Calculated properties

According to ωB97X-D3(BJ), gaseous Cr(CO)4(NCMe)⁺ (quartet, cation of: (acetonitrile)tetracarbonylchromium) (remark: a ground state's spin is unsure) has a Hirshfeld charge on the Cr atom of 0.34 e, a Hirshfeld charge on each carbonyl ligand of 0.10 e, a Hirshfeld charge on the acetonitrile ligand of 0.27 e, a Hirshfeld spin population on the Cr atom of 2.66, a Hirshfeld spin population on each carbonyl ligand of 0.06 and a Hirshfeld spin population on the acetonitrile ligand of 0.10.

According to ωB97X-D3(BJ), gaseous CrO2(OEt)2 (name: diethoxodioxochromium) has a Hirshfeld charge on the Cr atom of 0.78 e, a Hirshfeld charge on each lone O on the central Cr of -0.30 e and a Hirshfeld charge on each ethoxo ligand of -0.09 e.